Compound	Space group	Case	Method	Remark	Result
AuScS2	R-3m	-	DFT-PBEsol	-	energy of formation -1.2 eV per atom
Hf3VC2N2	P4mm	-	DFT-r2SCAN	doubtful: two programs disagree under PBEsol	spin polarisation near the Fermi level 51.73 %; largest spin moment on one atom 1.679 μB
Cu2CdTiS2Te2	Fmm2	at 2 GPa	SG4	-	volume 23 Å³ per atom
TiNiGe	Pnma	-	AM05	-	volume 14 Å³ per atom
In2GaAlP4	R3m	-	AK13	-	calculated smallest direct gap 1.824 eV
Zn2SnGeP4	I-4	+2.4% shear strain between [100] and [001]	DFT-r2SCAN	-	calculated band gap 1.3 eV
Y2Cu6B	Fm-3m	-	DFT-HSE06	-	energy of formation 0.1 eV per atom
Au2CdSiSe2Te2	C2	-	SCAN+rVV10	-	mean electron mass 0.21 electron masses
MgLaCuGa2	I-4m2	-	DFT-HSE06	-	calculated band gap 0.0 eV
SnPbHf2O6	R3m	-	DFT-PBEsol	-	transverse speed of sound in a polycrystal 2.550 km/s; elastic Debye temperature 350.2 K
SrCuBiF	P4/nmm	-	MS-PBEl	-	density of states within about 0.2 eV of the Fermi level 0.188 states/eV per atom
CoPt2Pd2	I4mm	on the lattice of CoPt2Ni2	DFT (LDA)	-	density of states within about 0.2 eV of the Fermi level 1.308 states/eV per atom; spin polarisation near the Fermi level -8.07 %; largest spin moment on one atom 1.645 μB
Cu2Ga2S3Se	Cm	-	vdW-DF-C09	doubtful: the gap is so narrow that the bands may be inverted	mean electron mass 0.06 electron masses
CdMg4Se4Te	Imm2	-	DFT-PBEsol	-	bulk modulus 46 GPa
WAg2Cu	P4/mmm	-	PET-OMat-S (machine-learned potential)	-	elastic constant C44 62.24 GPa; Poisson's ratio (Hill average) 0.375; longitudinal speed of sound in a polycrystal 3.979 km/s; transverse speed of sound in a polycrystal 1.780 km/s; elastic Debye temperature 239.2 K
TiNbCoSi2	I-4m2	at 7.5 GPa	WC	-	density of states within about 0.2 eV of the Fermi level 0.877 states/eV per atom; spin polarisation near the Fermi level 7.42 %; largest spin moment on one atom 1.014 μB